ordered In$_{0.6}$Ga$_{0.4}$As$_{0.4}$Sb$_{0.6}$ [R3m]
functional: SevenNet-l3i5 (machine-learned potential)
G$_{H}$: 15.26 GPa
VRH-averaged elastic modulus E: 40.65 GPa
C11: 60.55 GPa
C12: 30.06 GPa
C13: 28.44 GPa
C33: 67.56 GPa

ZnNi$_{3}$S$_{4}$ [P$\bar{4}$3m]
functional: MACE-MPA-0 (machine-learned potential)
G$_{H}$: 13.89 GPa
VRH-averaged elastic modulus E: 37.20 GPa
C11: 61.60 GPa
C12: 26.77 GPa
C44: 11.94 GPa
ν$_{H}$: 0.339